compound	space group	system	theory	remark	result
m-HfO2	-	point defect C_O, O site surrounded by 3 Hf atoms averaging 2.08 Å away, m_tot(q = +2) = 0 μB, m_tot(q = +1) = 1 μB, q = +2 not in its ground-state configuration	DD-r²SCAN	one charge is never the lowest (negative U); the spin is unsure; a lower electronic state was found; such values missed their lab check	vertical emission energy for radiative capture of an electron by the defect in charge state +2 2.22 eV; vertical photoionisation energy for electron release from charge state +1 4.79 eV
4H-SiC	-	point defect Al_Si, h configuration on the Si sublattice, M(q = 0) = 1 μ_B, M(q = -1) = 0 μ_B	DD-r²SCAN	such values missed their lab check	vertical emission energy for radiative capture of an electron by the defect in charge state 0 3.00 eV; Franck-Condon photoionization energy for hole release from charge 0 0.51 eV
beta-Si3N4	-	point defect Cr_Si, spin state with total moment 1 μB for defect charge +1 and 2 μB for defect charge 0	DD-r²SCAN	such values missed their lab check	vertical emission energy for radiative capture of an electron by the defect in charge state +1 5.53 eV; vertical photoionisation energy for electron release from charge state 0 6.87 eV; vertical emission energy for recombination of a valence band hole with the defect in charge state 0 0.08 eV; Franck-Condon photoionization energy for hole release from charge +1 1.42 eV
α-quartz SiO2	P3221	H_i–C_O center, spin state with total moment 0 μB for defect charge +1 and 1 μB for defect charge 0	r²SCAN	such energies were too low in their lab check	vertical emission energy for radiative capture of an electron by the defect in charge state +1 4.84 eV; Franck-Condon photoionization energy for hole release from charge +1 1.77 eV
Si	-	point defect Y_i, spin state with total moment 0 μB for defect charge +3 and 1 μB for defect charge +2	HISS	such values missed their lab check	vertical emission energy for radiative capture of an electron by the defect in charge state +3 0.89 eV; vertical photoionisation energy for electron release from charge state +2 1.04 eV; vertical emission energy for recombination of a valence band hole with the defect in charge state +2 0.38 eV; Franck-Condon photoionization energy for hole release from charge +3 0.53 eV
GaN	-	V_Ga–Sc_Ga center, spin state with total moment 1 μB for defect charge -2 and 0 μB for defect charge -3	DD-r²SCAN	such values missed their lab check	vertical emission energy for radiative capture of an electron by the defect in charge state -2 0.55 eV; vertical photoionisation energy for electron release from charge state -3 1.84 eV; vertical emission energy for recombination of a valence band hole with the defect in charge state -3 1.85 eV; Franck-Condon photoionization energy for hole release from charge -2 3.14 eV
beta-Ga2O3	-	point defect Pt_Ga, Ga site type: 6 × O at mean 2.00 Å, spin polarization 0 μB at q = +1 and 1 μB at q = 0	HSE	the host also self-traps holes; such energies were too low in their lab check	vertical emission energy for recombination of a valence band hole with the defect in charge state 0 1.95 eV
monoclinic ZrO2	P21/c	In on Zr's site, net spin 2 μB at charge +1 and 1 μB at charge 0	DD-r²SCAN	the same atoms are lower as another defect; such values missed their lab check	vertical emission energy for radiative capture of an electron by the defect in charge state +1 3.90 eV